DFT results

r2SCAN+D3(BJ) gives BaMgZnGa2 in F222 an average DOS within approximately ±0.4 eV of the Fermi level of 0.467 states/eV per atom.
N12 predicts that VZr3Ti2N6 in P-3m1 (on the lattice of HfZr3Ti2N6) has an average DOS within approximately ±0.4 eV of the Fermi level of 0.531 states/eV per atom.
HSE12+SOC predicts that Hf2TaV3N6 in R32 (on the lattice of Hf2TaNb3N6) has an average DOS within approximately ±0.4 eV of the Fermi level of 0.321 states/eV per atom.
DFT-LDA predicts that La2GaAl2Ge in Amm2 has an average DOS within approximately ±0.4 eV of the Fermi level of 0.484 states/eV per atom.
r2SCAN+rVV10 predicts that Zr6Cr3Ir2Pt in Cmmm has an average DOS within approximately ±0.4 eV of the Fermi level of 0.641 states/eV per atom, an electron spin polarization in an energy window around EF of -45.91 % and a highest spin moment of any atom of 1.931 μB.
DFT (PBEsol) gives ordered Sr0.5Ca0.5LaPd2As2 in C2/m an average DOS within approximately ±0.4 eV of the Fermi level of 0.371 states/eV per atom, a Voigt–Reuss–Hill shear modulus of 35.39 GPa, an E_VRH of 93.28 GPa, a max. Γ phonon freq. (computed cell) of 233.0 cm⁻¹, an energy of mixing ΔE_mix (reference states: SrLaPd2As2 and CaLaPd2As2, both in space group P-3m1) of 4.876 meV/atom and a Poisson's ratio (Voigt–Reuss–Hill average) of 0.318.
r2SCAN-L predicts that ZrFe3Co2 in Imm2 has an average DOS within approximately ±0.4 eV of the Fermi level of 0.932 states/eV per atom, an electron spin polarization in an energy window around EF of -59.91 % and a highest spin moment of any atom of 2.892 μB.
r2SCAN+D4 predicts that AgAuCuSbSe4 in I-4 has an average DOS within approximately ±0.4 eV of the Fermi level of 0.344 states/eV per atom and an energy of mixing ΔE_mix (reference states: Ag2CuSbSe4 and Au2CuSbSe4, both in space group I-42m) of 1.424 meV/atom.
HSEsol gives Co3Pt3Ni2 in Fmmm an average DOS within approximately ±0.4 eV of the Fermi level of 0.371 states/eV per atom, an electron spin polarization in an energy window around EF of -45.81 % and a highest spin moment of any atom of 2.328 μB.
DFT (PBEsol) predicts that Zr3Ir6Fe2Co in C2/m has an average DOS within approximately ±0.4 eV of the Fermi level of 0.985 states/eV per atom, an electron spin polarization in an energy window around EF of -22.75 %, a Voigt–Reuss–Hill shear modulus of 124.6 GPa, an E_VRH of 319.6 GPa, a max. Γ phonon freq. (computed cell) of 246.7 cm⁻¹ and a highest spin moment of any atom of 2.012 μB.
AM05 gives FeCN2 in P-6m2 an average DOS within approximately ±0.4 eV of the Fermi level of 0.487 states/eV per atom and a highest spin moment of any atom of 3.281 μB.
HSE06 hybrid DFT gives CrPdFe4 in F-43m an average DOS within approximately ±0.4 eV of the Fermi level of 0.336 states/eV per atom, an electron spin polarization in an energy window around EF of -18.17 % and a highest spin moment of any atom of 3.866 μB.
r2SCAN meta-GGA gives Cr4PtGaS8 in F-43m an average DOS within approximately ±0.4 eV of the Fermi level of 0.396 states/eV per atom, an electron spin polarization in an energy window around EF of 44.62 % and a highest spin moment of any atom of 2.862 μB.
OFR2 predicts that Sc6CoO12 in R-3 has an average DOS within approximately ±0.4 eV of the Fermi level of 0.447 states/eV per atom, an electron spin polarization in an energy window around EF of -63.74 % and a highest spin moment of any atom of 1.438 μB.
DFT (PBEsol) predicts that ordered Ba0.5Ca0.5Pd2Zn2 in Cmmm has an average DOS within approximately ±0.4 eV of the Fermi level of 0.379 states/eV per atom, a Voigt–Reuss–Hill shear modulus of 19.36 GPa, an E_VRH of 53.74 GPa, a max. Γ phonon freq. (computed cell) of 208.1 cm⁻¹, an energy of mixing ΔE_mix (reference states: CaPd2Zn2 and BaPd2Zn2, both in space group I4/mmm) of 13.82 meV/atom and a Poisson's ratio (Voigt–Reuss–Hill average) of 0.388.
HSE12 predicts that B2 CoHf in Pm-3m has an average DOS within approximately ±0.4 eV of the Fermi level of 0.240 states/eV per atom, an electron spin polarization in an energy window around EF of 71.64 % and a highest spin moment of any atom of 1.772 μB.
mBEEF gives La6Al2CO in Fm-3m an average DOS within approximately ±0.4 eV of the Fermi level of 0.522 states/eV per atom.
LDA (VWN) predicts that Ti5Al in Cmmm has an average DOS within approximately ±0.4 eV of the Fermi level of 1.325 states/eV per atom.
DFT (PBEsol) gives Hf5Mo in Cmmm an average DOS within approximately ±0.4 eV of the Fermi level of 1.087 states/eV per atom.
r2SCAN meta-GGA gives BaSr3Pt2I2 in Pm an average DOS within approximately ±0.4 eV of the Fermi level of 0.425 states/eV per atom, a Voigt–Reuss–Hill shear modulus of 14.31 GPa, an E_VRH of 37.18 GPa, a max. Γ phonon freq. (computed cell) of 142.0 cm⁻¹, a Poisson's ratio (Voigt–Reuss–Hill average) of 0.299 and a longitudinal sound speed in the polycrystalline material of 2.794 km s⁻¹.
DFT-LDA gives AgAl4Si in I41/amd an average DOS within approximately ±0.4 eV of the Fermi level of 0.318 states/eV per atom.
DFT-LDA gives Ta3VNb2Ru2 in Fmmm an average DOS within approximately ±0.4 eV of the Fermi level of 0.639 states/eV per atom.
DFT (PBEsol) gives ordered LaP0.5Sb0.5 in R-3m an average DOS within approximately ±0.4 eV of the Fermi level of 0.252 states/eV per atom and a max. Γ phonon freq. (computed cell) of 220.1 cm⁻¹.
rVV10 gives PbWS4 in P1 an average DOS within approximately ±0.4 eV of the Fermi level of 0.491 states/eV per atom and a max. Γ phonon freq. (computed cell) of 363.0 cm⁻¹.
DFT (PBEsol) predicts that Sc3ZrTi2Co6 in Cmmm has an average DOS within approximately ±0.4 eV of the Fermi level of 0.778 states/eV per atom, an electron spin polarization in an energy window around EF of 8.79 %, a Voigt–Reuss–Hill shear modulus of 61.30 GPa, an E_VRH of 160.7 GPa, a max. Γ phonon freq. (computed cell) of 306.0 cm⁻¹ and a highest spin moment of any atom of 0.643 μB.
rVV10 predicts that Zr3TeS3Se2 in Cm has an average DOS within approximately ±0.4 eV of the Fermi level of 0.205 states/eV per atom, a Voigt–Reuss–Hill shear modulus of 19.43 GPa, an E_VRH of 48.24 GPa, a max. Γ phonon freq. (computed cell) of 296.6 cm⁻¹, an energy of mixing ΔE_mix (reference states: Zr3S4Se2 and Zr3Te4Se2, both in space group Cm) of 11.12 meV/atom and a Poisson's ratio (Voigt–Reuss–Hill average) of 0.241.
HSE12s gives ordered BaSrZn0.5Cd0.5 in Amm2 an average DOS within approximately ±0.4 eV of the Fermi level of 0.891 states/eV per atom and a max. Γ phonon freq. (computed cell) of 102.0 cm⁻¹.
r2SCAN meta-GGA gives ordered Mg0.5Zn0.5La2N2 in Cmmm an average DOS within approximately ±0.4 eV of the Fermi level of 0.322 states/eV per atom and a max. Γ phonon freq. (computed cell) of 468.2 cm⁻¹.
WC gives WNb2AlC2 in P3m1 an average DOS within approximately ±0.4 eV of the Fermi level of 0.424 states/eV per atom.
HISS gives In3N2P in P3m1 an average DOS within approximately ±0.4 eV of the Fermi level of 0.037 states/eV per atom.
rVV10 predicts that ordered Ba0.25Sr1.75Au in P3m1 has an average DOS within approximately ±0.4 eV of the Fermi level of 0.777 states/eV per atom.
LAK gives AgInS2 in Pmn21 an average DOS within approximately ±0.4 eV of the Fermi level of 0.051 states/eV per atom.